Calculated properties

With r²SCAN, we obtain for the (11-20) surface of Al2B2P3As (space group P3m1) (5.3 Å film) an ionisation energy of 5.1 eV. With WC, we obtain for a (010) film of Mg2BN2Br (about 10 Å thick, with Ga for the outermost B) an ionisation energy of 4.9 eV. With GGA-PBEsol, we obtain for the (11-20) face of BiGaTeO6 (space group No. 149) (5.2 Å slab) an ionisation energy of 7.3 eV. With HISS, we obtain for the (11-20) surface of RhAl3S6 (space group R-3) (9.0 Å film) an ionisation energy of 7.5 eV. Calculations on the (10-10) surface of Ga6P5As (space group P31m) (17.4 Å film) with HSE06 yield an ionisation energy of 5.6 eV. Calculations on the (010) face of laurionite-type HPbOI (6.3 Å slab) with vdW-DF-C09 yield an ionisation energy of 5.4 eV. With HSE06, we obtain for the (100) face of Cs2NiBr5 (space group No. 107) (11.3 Å slab) an ionisation energy of 6.8 eV. Calculations on a (001) film of LaBiO4 (about 10 Å thick (on the ordered crystal's own axes), with Se for the outermost O) with vdW-DF-cx yield an ionisation energy of 5.7 eV. With LDA, we obtain for a sheet of ScSeCl an ionisation energy of 6.3 eV. Calculations on the (010) surface of InGaP2 (space group Cm) (4.0 Å film) with PBEsol+D3(BJ) yield an ionisation energy of 5.5 eV. With HSE06, we obtain for the (100) face of Li2PbGeSe4 (space group No. 121) (3.4 Å slab) an ionisation energy of 6.2 eV. With vdW-DF-cx, we obtain for a sheet of Zr2TiS6 (space group No. 12) (2L) an ionisation energy of 6.2 eV.